First-principles data

gaseous NiF(iPr-amd)⁺, quartet, cation of: (N,N'-diisopropylacetamidinato)fluoronickel by r²SCAN-D4//ωB97X-D3(BJ) (remark: the doublet is spin-contaminated, so the true gap may differ much; a ground state's spin is unsure) => E_el(doublet) − E_el(quartet) 0.13 eV
gaseous Co(acac)(C2H4)⁺, quartet, cation of: (acetylacetonato)(ethylene)cobalt by ωB97M-V//ωB97X-D3(BJ) => E_el(doublet) − E_el(quartet) 0.49 eV